DFT results

[HSEsol] ordered GeS0.5Se0.5, atomically thin sheet, isotropic in-plane strain of +1%: IP = 4.82 eV
[PBE+D3(BJ)] cubic KAgSiF6 [F-43m] (remark: doubtful): directionally averaged hole effective mass (harmonic mean) = 5.259 m0
[AM05] L12-ordered Cu3Au, fixed Co3Au cell: mean density of states in a window of roughly ±0.2 eV centred on EF = 0.267 states/eV per atom, Fermi-surface average of vF = 8.939 10⁵ m/s, G_VRH = 65.27 GPa, isotropic Young's modulus in the Voigt–Reuss–Hill (VRH) scheme = 178.5 GPa, second-order elastic constant C11 = 259.4 GPa, second-order elastic constant C12 = 206.7 GPa; vs lab value: unstrained Cu3Au (L1_2, Pm-3m): C11 = 187 GPa (single crystal, 298 K); unstrained Cu3Au (fcc, Fm-3m): Young's modulus = 114.74 GPa (polycrystal); unstrained Cu3Au (fcc, Pm-3m): C12 = 138.3 GPa (single crystal, ordered)
[DFT (r2SCAN)] VNbC2 [P4/mmm]: mean density of states in a window of roughly ±0.2 eV centred on EF = 0.517 states/eV per atom, Fermi-surface average of vF = 5.096 10⁵ m/s